r2SCAN predicts that fluorite-type PtGa₂ (space group Fm3̄m, No. 225) has a hyperbolic window width ΔE of 0.00 eV, a C* value in CIELAB colour space of 32, a L* of 89, an a* of -3, a b* of 32 and a lowest principal plasma energy of 8.47 eV.
r2SCAN predicts that CaMgCd (space group Amm2) has a hyperbolic window width ΔE of 0.00 eV, a C* value in CIELAB colour space of 6, a L* of 89, an a* of 1, a b* of 6 and a lowest principal plasma energy of 3.80 eV.